r2SCAN predicts that an O atom (bonded to 3 In and 1 Ga; 3.99 Å from the defect) at interstitial H (charge -1; as a hydroxyl; nearest metals In at 2.8 Å, In at 2.9 Å, Ga at 2.9 Å, In at 3.0 Å and In at 3.1 Å) in indium gallium oxide (amorphous, 2 In per 1 Ga) (remark: not checked against measurements; a learned potential made the glass; metals trap two of the electrons, and in HSE06 such forms are almost never as stable as charge +1; includes a lasting rearrangement of the glass; without the cell's charged background, about 0.2 eV higher per unit of positive charge; with the core hole its sign may differ) has an initial-state oxygen 1s core-electron binding energy minus its mean value in the film without defects of 0.12 eV and a defect-induced initial-state shift in the O 1s binding energy of the same atom of 0.09 eV.